AM05 predicts that A15 Mo3Al [Pm-3n, No. 223] has a formation energy from the elements of -0.25 eV/atom.
GW (G0W0 from HSE06) predicts that the silver zinc tin telluride Ag2ZnSnTe4 [I-4, No. 82] (+2.25% biaxial strain in the (001) plane, other dimensions held) has a calculated direct band gap of 0.890 eV.
PBEsol predicts that GaAl3P3Sb [R3m, No. 160] has an elastic-constant Debye temperature T_D of 409.6 K.
PBEsol gives intermetallic Ru2CoAl4 [R-3m, No. 166] (+2% uniaxial strain along [11-20], other dimensions held) a minimum optical phonon frequency ω_min at the Γ point (imaginary modes negative) of 94.90 cm⁻¹.
PBEsol+U gives the nickel tin fluoride NiSnF6 [R-3, No. 148] (at 2.5 GPa) a net spin moment of 0.25 μB/atom.
r²SCAN predicts that ordered Cd0.25Zn0.75S [R3m, No. 160] (remark: without LO-TO splitting) has a top zone-centre optical mode of 344 cm⁻¹.
PBEsol gives intermetallic Mg2Rh [C2/c, No. 15] a formation energy from the elements of -0.29 eV/atom.
PBEsol gives the strontium calcium selenide SrCa5Se6 [C2/m, No. 12] an elastic-constant Debye temperature T_D of 319.9 K.
PET-OMAD-S (machine-learned potential) predicts that the indium gallium aluminum nitride In3GaAl2N6 [P3m1, No. 156] (-2.4% biaxial strain in the (0001) plane) has a volume of 12.6 Å³ per atom.
r²SCAN predicts that Sr3CaN2Cl2 [R-3m] has a minimum optical phonon frequency ω_min at the Γ point (imaginary modes negative) of 78.13 cm⁻¹, a ⟨ε_∞⟩ of 4.477 and an isotropically averaged refractive index n(λ → ∞) of 2.116.
r²SCAN predicts that the cesium potassium molybdenum bromide Cs2KMoBr6 [Fm-3m, No. 225] (remark: without LO-TO splitting) has a top zone-centre optical mode of 223 cm⁻¹.
HSE06 predicts that SrCuGe [I41md] has a formation energy from the elements of -0.40 eV/atom.
MVS predicts that intermetallic TiTaNbRh [F-43m, No. 216] (remark: doubtful) has an avg. Fermi velocity v_F of 2.981 10⁵ m/s.
r2SCAN+D3(BJ) gives Cs2GeCl5I [I4mm, No. 107] a volume of 32.0 Å³ per atom.
PBEsol predicts that ZrReSi [P-62m] has an electronic density of states near the Fermi level (within about 0.2 eV) of 0.290 states/eV per atom.
r²SCAN predicts that RhRuAl2 [Fm-3m] (on the lattice of RhCoAl2) (remark: without LO-TO splitting) has a top zone-centre optical mode of 387 cm⁻¹.
PBEsol gives intermetallic HfNb3PdIn [P1, No. 1] (remark: doubtful: the cell and its end members may not have kept one structure) a Nb4PdIn–Hf4PdIn mixing energy (Cmmm endmembers as reference) of 29.60 meV atom⁻¹.
mBEEF predicts that Cr3Si-type Ti3Pt (at 3 GPa) has an electronic density of states near the Fermi level (within about 0.2 eV) of 1.157 states/eV per atom.
LDA gives the potassium sodium mercury arsenide K2Na2HgAs2 [R-3m, No. 166] a volume of 30.7 Å³ per atom.
r2SCAN+D3(BJ) predicts that Th3S3H3IBr2 [Cm, No. 8] has a calculated direct band gap of 3.610 eV.
PBEsol predicts that GeNb2SiSb2 [P-4m2, No. 115] has a C33 of 275.6 GPa, a C44 of 103.5 GPa, a directionally averaged bare plasma frequency of 2.328 eV, a bare in-plane plasma frequency ω_p,ab of 2.338 eV, a Drude plasma energy ħω_p along the c axis of 2.309 eV and a direction-averaged ρλ of 44.31 10⁻¹⁶ Ω m².
PET-MAD-S 1.6 (machine-learned potential) predicts that the copper hafnium phosphide Cu2HfP2 [P-3m1, No. 164] (at 8 GPa) has a volume of 14.4 Å³ per atom.
r2SCAN+SOC predicts that Ag3VS3Se [R3m, No. 160] has a volume of 27.3 Å³ per atom.
DSH predicts that CsK2OCl [P4/mbm] (on the lattice of RbK2OCl) has a calculated energy gap of 3.87 eV.